| formula | space group | case | method | remark | result |
|---|---|---|---|---|---|
| H3PO4-facilitated water attack on cluster-modeled SiO2 (Si(OSiH3)2Cl-OSiH3) with Si-O bond rupture in an aqueous medium | - | 3 further explicit waters, etchant at 1 mol/L, associative path | ωB97M-V/SMD//B3LYP-D4 | this method missed its lab check; a structure keeps a stray imaginary mode | Gibbs free energy barrier at 25 °C (largest rise from the reactants or any preceding minimum) 70.5 kJ/mol; common logarithm of the transition-state theory (TST) rate per bond per second in 1 molar etchant at 25 °C 0.4; base-10 logarithm of the second-order rate constant per bond in L/(mol·s) from the Eyring equation at 25 °C and infinite dilution 0.4 |
| α-gallium(III) nitride | - | complex of a Li dopant on a Ga site and a Mn dopant on a Ga site (Li(Ga)–Mn(Ga)), charge +1, spin 1/2, about Cs symmetry, nucleus: Li with 3 N at 1.93 to 2.11 Å, part of the defect, 3.01 Å from the atom with the most spin | hybrid DFT (HSE06) | the ground state is unsure; may not be the lowest state of this charge; may be spin-contaminated | a_iso(⁷Li) 8.84 MHz; axial component b of the ⁷Li hyperfine tensor (A∥ = A_iso + 2b) -2.61 MHz; e²qQ/h for ⁷Li 0.35 MHz; asymmetry parameter η 0.89; atomic spin population (Voronoi partitioning) -0.020 electrons; l = 0 projected spin population in the atom's PAW sphere 0.001 electrons |
| AlTi2C | P63/mmc, no. 194 | MAX-phase structure, in tension along [2-1-10], other stresses relaxed | DFT (r2SCAN) | - | transverse strain perpendicular to the loading direction and to [0001] at 15% tensile strain -2.6 %; transverse strain perpendicular to the loading direction and to [0001] at 17.5% tensile strain -3.2 %; transverse strain perpendicular to the loading direction and to [0001] at 20% tensile strain -4.1 %; transverse strain perpendicular to the loading direction and to [0001] at 21.2% tensile strain -5.0 %; transverse strain perpendicular to the loading direction and to [0001] at 22.5% tensile strain -7.8 % |
| splitting of chemisorbed Al(CH2CHCH2)I2 into adsorbed Al(CH2CHCH2)I and an iodine adatom on Al-terminated NiAl(100) | - | - | r2SCAN+rVV10//rev-vdW-DF2 | this method puts whole depositions too far uphill | Δ_rE for separately adsorbed species -0.13 eV |
| gaseous LaH(NEtMe)2 | - | name: bis(ethylmethylamido)hydridolanthanum | binary-encounter-Bethe (BEB) theory on G0W0 levels//ωB97X-D3(BJ) | not checked against measurements | σ_max (total electron-impact ionization) 30.8 Å²; electron ionization (EI) cross-section peak energy 69 eV |
| CoSi2 (cobalt disilicide) | - | loosely packed step along the [11-2] direction on the (111) facet, fluorite structure, unreconstructed, terrace ending in a whole Si-Co-Si layer, one layer high, from the vicinal (597) surface with terraces 13.2 Å wide, second lowest-energy edge termination in PBEsol at midway chemical potentials, whose least coordinated atom is Si with 5 neighbours, stoichiometric, mean over the Si atoms with 7 neighbours within 2.76 Å | DFT (PBEsol) | - | displacement u_⊥ from the bulk lattice site (normal to the vicinal plane, positive outwards) -0.03 Å; average bond length change relative to bulk -1.1 % |
| Q³ α-cristobalite SiO2(101) surface (4.9 SiOH nm⁻²) | - | band of the S-H stretch of weakly hydrogen-bonded SH bonded to Mo (one mode per cell) at the reacting site after the step O-MoOCl3* + H2S → O-MoOCl2(SH)* + HCl (earlier: MoOCl4 binds at O-H and loses Cl as HCl), 1.6 nm² cell | DFT (PBEsol) | such values missed their lab check in r2SCAN+rVV10; the product may have lower forms | harmonic wavenumber 2538 cm⁻¹ |
| a-GeSe | - | reaction Ge-Ge + H2S → Ge-SH + H-Ge of one molecule with one Ge-Ge bond, at one 2.6 Å bond picked as typical, with the attacked Ge bonded to 3 Se and 1 Ge, and the leaving Ge to 2 Se and 1 Ge at angles of 94° and 103° to the bond | rev-vdW-DF2 on r2SCAN+rVV10 geometries | the same calculation in r2SCAN+rVV10 missed its lab check on reaction energies; a learned potential made the glass; the attacked bond doesn't fully break | net reaction energy E_rxn (reference: molecule in vacuum and empty glass matrix, negative values favorable) 1.38 eV |
| pristine Mo(110) | - | band of the rock of CH3 bonded to Ga (the lower in wavenumber of 2 such; one mode per cell) at the reacting site after the step GaMe3 → GaMe2* + Me*, 1.1 nm² cell | DFT (PBEsol) | such values missed their lab check in r2SCAN+rVV10; the product may have lower forms | harmonic wavenumber 668 cm⁻¹ |
| surface step Si3H8* → SiH3SiH2SiH2* + H* on the Ni termination of δ-Ni2Si(100) (cell axes b < a < c) covered beforehand with 2.9 CH2CHCH2 per nm² | - | 1.05 nm² cell | RPBE//rev-vdW-DF2 | the layer rearranges into a higher form than its reference, and a lower one may exist; an adsorbate has partly split; it may split as it lands | energy barrier for the surface reaction from the adsorbed initial state 0.37 eV |
| ScF3(100), fivefold site | - | reaction Sc* + 3 F* + 2 CF3COOH(g) → Sc vacancy + ScF(CF3COO)2(g) + 2 HF(g) at a top Sc atom (originally bonded to 5 F), 1.62 nm² cell | r2SCAN+rVV10 | this method missed its lab check on which materials etch; includes a rearrangement of the surface; the vacancy's form may be peculiar to r2SCAN+rVV10 | energy change of the overall reaction per etched atom 4.94 eV |
| rock-salt ZnO co-doped with 25 at.% Li and 25 at.% In (cation basis) | - | stress-free, one quasi-random Zn24Li12In12O48 cell | r2SCAN+rVV10 | this method missed its lab check | energy above the wurtzite phase -73.9 meV per formula unit |